We ran r²SCAN on CeRhGe (Pnma) and found that its absorption of a small sphere in water (400 to 700 nm) is 12 μm²/μm³ and its absorption of a small sphere in water (700 to 1350 nm) is 4.5 μm²/μm³.
When UAl3C3 (P63/mmc) is calculated with r²SCAN, the absorption of a small sphere in water (400 to 700 nm) is 11 μm²/μm³ and the absorption of a small sphere in water (700 to 1350 nm) is 4.8 μm²/μm³.